Computed values

monoclinic C₂H₈Cl₆CuNZr (P2₁/c)
functional: r2SCAN+rVV10
avg. Bader charge (N): -1.09 e
avg. Bader charge (H): 0.18 e
avg. Bader charge (Cu): 0.67 e
avg. Bader charge (Zr): 2.40 e
avg. Bader charge (C): 0.25 e
avg. Bader charge (Cl): -0.65 e

tetragonal Al1 V8 (I4/mmm)
functional: DFT (r2SCAN)
first-neighbor distance r(V–V): 2.51 Å
first-neighbor distance r(V–Al): 2.66 Å

tetragonal Ba2 Cu1 Pd3 Sb4 (P4̄m2)
functional: DFT (r2SCAN)
mean atomic volume: 24.4 Å³/atom

Zr8C3As2N3 (P-3m1)
functional: DFT (r2SCAN)
width of the hyperbolic region: 0.00 eV
average interband contribution to Im(ε) in the 800–2500 nm range: 39

trigonal Cl6 In1 Pa1 Rb1 (P3̄1c)
functional: r2SCAN+rVV10
electron effective mass mn* (density of states): 13 m_e
effective DOS Nc (T = 300 K): 1.2e+21 cm^-3
CB1–CB2 separation within the CBM spin channel: 0.00 eV
energy offset to the CBM of the other spin channel: 0.30 eV
mh* (DOS): 21 m_e
valence-band effective DOS at 300 K: 2.4e+21 cm^-3

Rb2MgH4 (Pnma)
functional: hybrid DFT (HSE06)
calculated min. direct gap: 5.01 eV
bandgap calculated with spin–orbit coupling (SOC): 4.97 eV

Er(SeO3)Cl (Pnma)
functional: DFT (r2SCAN)
electron mass parallel to the b-axis: 1.7 m_e
me*[100]: 9.4 m_e
effective mass of electrons along the crystallographic c axis: 10 m_e

monoclinic N1 Ni1 Te1 (P2₁/c)
functional: r2SCAN+rVV10
n(Te 5p) per atom summed over filled states: 4.2
barycentre of the filled part of the Te 5p band referenced to the Fermi energy: -3.61 eV

monoclinic Cu2 Se5 Sr2 Zr1 (C2/m)
functional: hybrid DFT (HSE06)
calculated min. direct gap: 0.88 eV
bandgap calculated with spin–orbit coupling (SOC): 0.56 eV
calculated direct band gap with SOC: 0.80 eV

tetragonal Ca2 Sr1 Y1 (P4/mmm)
functional: DFT (r2SCAN)
normalized volume derivative of the magnetic moment, (V/M)(dM/dV): 0.56
bulk modulus under hydrostatic loading: 18.5 GPa

monoclinic Pm2 Pr1 Te6 Tl3 (C2/m)
functional: r2SCAN+rVV10
mean atomic volume: 35.7 Å³/atom

rhombohedral Bi1 O12 Sc6 (R3̄)
functional: DFT (r2SCAN)
magnetization M: 0.05 μB per atom